HSE run on AlZnCu4 (#12), +0.75% equibiaxial strain in (100) finished: mean atomic volume = 12.8 Å³ per atom
GW (G0W0@HSE06) run on Cd2Si2AsP3 (#5), with the lattice vectors of Cd2Ge2AsP3 finished: calculated energy band gap = 2.21 eV